Computed values

| crystal | case | method | remark | result |
|---|---|---|---|---|
| the 180° domain wall on (10-10) in wurtzite Al0.833B0.167N | the zigzag inversion boundary IDB*, one random arrangement of 216 sites | r2SCAN on r2SCAN+rVV10 geometries | not checked against measurements | domain-wall energy 243 mJ/m²; mean DW migration barrier, planar wall, per step 461 mJ/m² |
| 180° domain wall on (11-20) in R3c LiNb0.864Ta0.136O3 | the Y wall, one random arrangement of 220 sites | r2SCAN+rVV10 | not checked against measurements | domain-wall energy 156 mJ/m²; mean DW migration barrier, planar wall, per step 37 mJ/m² |
| the 180° domain wall on (010) in polar orthorhombic (Pca21) HfO2 | with the tetragonal pattern reversed and the polar layers in register, which is locally Pbca, strained across the polar axis by 0% along a and -3% along b | DFT (PBEsol) | not checked against measurements; a lower form on the path isn't counted | domain-wall energy -69.6 mJ/m²; energy barrier for rigid translation of the entire wall by one step, O crossing the cation plane 183.2 mJ/m² |
| the 180° domain wall on (100) in polar orthorhombic (Pca21) ZrO2 | with the tetragonal pattern reversed and the polar layers in register, at +1% biaxial strain across the polar axis | r2SCAN+rVV10 | not checked against measurements | domain-wall energy 273.3 mJ/m²; energy barrier for rigid translation of the entire wall by one step, O crossing the cation plane 19.4 mJ/m²; field that removes the barrier for the whole wall to move at 0 K (with oxygen crossing the cation plane) 2.1 MV/cm; polarization change across the domain wall, with oxygen crossing the cation plane 135.7 μC/cm²; expansion normal to the domain wall -8 pm |